DFT results

According to r2SCAN+rVV10, LiTlNpCl6 in P-31c has a heat of formation of -1.97 eV atom⁻¹. At the r2SCAN+U shifted to the HSE06 gap level, Rb2NiPd3F12 in C2 shows a RI (λ = 589 nm, ⊥ ab plane) of 1.78, a n (E ∥ a, λ = 589 nm) of 1.85 and a n (E ∥ b, λ = 589 nm) of 2.09. According to r²SCAN, NbIrSi in Pnma, no. 62 has an avg. Im ε_inter for λ from 800 to 2500 nm of 30. At the r2SCAN+rVV10 level, Cu2TeCl2 in P-1, no. 2 shows an energy above the convex hull of 21 meV/atom, a cohesive energy (E_coh) of 3.19 eV atom⁻¹, a ρ of 5.09 g/cm^3 and a formation energy with SOC of -0.511 eV atom⁻¹.